Calculated properties

## Y3VC2N2 [P63/mmc]
DFT (r2SCAN) results
net magnetic moment μ: 0.0 Bohr magnetons per atom

## monoclinic Cu5S4Te [#7]
DFT (r2SCAN) results
theoretical density: 5.19 g/cc
formation energy with respect to competing phases: 11 meV per atom
cohesive energy of the solid: 3.60 eV/atom
density of states at the Fermi level: 0.66 per eV per atom

## orthorhombic Cu3Li7Na4SnTe9 [#20]
HSEsol results
E_f: -0.8 eV/atom

## trigonal GeO12PtRu2Y2 [#149]
r²SCAN+rVV10 results
K_0: 174 GPa